Computed values

Task: estimate the r2SCAN meta-GGA result for monoclinic SrCa3N4 (Cm, #8).
Answer: magnetic moment 0.00 μB per atom

Q: What does r2SCAN+rVV10 give for NbSCl (P63mc) (temperature: 300)?
A: The lattice thermal conductivity in r2SCAN with dispersion forces at 300 K in the best direction is 61.5 W/(m K), the lattice thermal conductivity in its worst direction at 300 K by the Boltzmann equation in r2SCAN is 3.00 W/(m K), the ratio of the lattice thermal conductivity in r2SCAN with dispersion forces at 300 K in the best direction to that in the worst is 20.5, the mean lattice thermal conductivity with one isotope of each element at 300 K by the Boltzmann equation in r2SCAN is 43.22 W/(m K), the mean width of the phonons, as a share of their frequency, in r2SCAN with dispersion forces at 300 K is 0.3 % and the share of the lattice thermal conductivity that is tunnelling between modes at 300 K by the Boltzmann equation in r2SCAN is 0.0 %.

Q: What does DFT (PBE) give for trigonal Au3Tl2Bi (P3m1, #156)?
A: The formation energy is -0.02 eV per atom.

Q: What does PBEsol with the coupling to phonons give for Pd2CuAgH2 (Cmmm)?
A: The Sommerfeld coefficient γ is 3.28 mJ/(mol K²).

Q: What does PBEsol, at 300 K with vibrations give for tetragonal La3DyC8 (P4/mmm, #123)?
A: The volume at 300 K with vibrations by PBEsol is 15.93 Å³ per atom.

Task: estimate the DD-r2SCANH with spin-orbit coupling result for orthorhombic SrNb2Se4 (Pmn2_1, #31).
Answer: excess of the least direct gap over the band gap by DD-r2SCANH 0.28 eV

Q: What does r2SCAN meta-GGA give for cubic Pd4HgIn3 (Im-3m, #229)?
A: The volume is 17.4 Å³ per atom.

Q: What does r2SCAN meta-GGA give for cubic Ag6BiO8 (Fm-3m, #225)?
A: The spin polarisation of the current, negative for the minority spin is 0.0 %, the lowest plasma frequency of any direction is 2.18 eV, the highest plasma frequency of any direction is 2.18 eV, the resistivity times mean free path is 25.2 10⁻¹⁶ Ω m², the resistivity times mean free path, along the best axis is 25.2 10⁻¹⁶ Ω m² and the resistivity times mean free path, along the worst axis is 25.2 10⁻¹⁶ Ω m².